According to DFT-PBE, Be1 Fe1 in P6₃/mmc has an energy of formation of -0.12 eV per atom.